Computed values

Crystal	Symmetry	System	Method	Remark	Result
Zn4ZrP2As2	P4/mmm	(001) biaxial strain, ε = -1%	SevenNet-l3i5 (machine-learned potential)	-	strain energy per atom 1.586 meV per atom; mean in-plane stress (negative in compression) -1.283 GPa
CdMg3Sn2O8	Imm2	+0.75% [010]/[100] shear strain	PBEsol	-	strain energy per atom 0.082 meV per atom; shearing stress (τ) 0.281 GPa
ordered Ge0.9375Si0.0625	Pm	uniaxial [010] strain of -1.5%	PBEsol	-	strain energy per atom 1.815 meV per atom; uniaxial tensile stress (negative in compression) -1.815 GPa
cubic lanthanum aluminum oxide	Pm-3m	uniaxial [111] strain of -4.5%	TPSS	-	strain energy per atom 29.60 meV per atom; uniaxial tensile stress (negative in compression) -19.49 GPa
rutile titania	P42/mnm	+3.6% (001) biaxial strain, out-of-plane dimension fixed	SevenNet-0 (machine-learned potential)	-	strain energy per atom 31.32 meV per atom; mean in-plane stress (negative in compression) 11.51 GPa
HfTiGe2O8	Pm	uniaxial [010] strain of +1.6%	MACE-MPA-0 (machine-learned potential)	doubtful	strain energy per atom 1.713 meV per atom; uniaxial tensile stress (negative in compression) 1.970 GPa
Au2Pb	Fd-3m	(110) biaxial strain, ε = +2.4%	EAM (force field)	-	strain energy per atom 8.246 meV per atom; mean in-plane stress (negative in compression) 2.556 GPa
cubic Mo4GaSe8	-	(111) biaxial strain, ε = +1%	PET-OMat-S (machine-learned potential)	-	strain energy per atom 1.875 meV per atom; mean in-plane stress (negative in compression) 1.371 GPa
Li5PS4Cl2	Amm2	(001) biaxial strain, ε = +1%	r2SCAN	-	strain energy per atom 0.653 meV per atom; mean in-plane stress (negative in compression) 0.695 GPa
CoAu2AgSn4	P2/m	uniaxial [010] strain of +0.5%	MACE-MPA-0 (machine-learned potential)	-	strain energy per atom 0.097 meV per atom; uniaxial tensile stress (negative in compression) 0.280 GPa
8H-carborundum	-	uniaxial [1-100] strain of -0.8%	Tersoff (force field)	-	strain energy per atom 1.024 meV per atom; uniaxial tensile stress (negative in compression) -4.063 GPa
ordered W0.75Mo0.25O3	P4/mmm	+2% (110) biaxial strain, out-of-plane dimension fixed	PET-OMat-S (machine-learned potential)	-	strain energy per atom 17.49 meV per atom; mean in-plane stress (negative in compression) 9.250 GPa
hexagonal GdH3O3	-	(0001) biaxial strain, ε = +0.5%	MACE-MPA-0 (machine-learned potential)	-	strain energy per atom 0.106 meV per atom; mean in-plane stress (negative in compression) 0.396 GPa
GeSi2P4	P21/m	(100) biaxial strain, ε = -2.4%	PET-OMat-S (machine-learned potential)	-	strain energy per atom 8.069 meV per atom; mean in-plane stress (negative in compression) -2.263 GPa
Zr2PtNiSi4	Pm	+1% biaxial strain in the (001) plane	PET-OMat-S (machine-learned potential)	-	strain energy per atom 2.087 meV per atom; mean in-plane stress (negative in compression) 2.113 GPa
TiSiO4	C2	+4.5% uniaxial strain along [001]	r2SCAN	-	strain energy per atom 4.934 meV per atom; uniaxial tensile stress (negative in compression) 2.758 GPa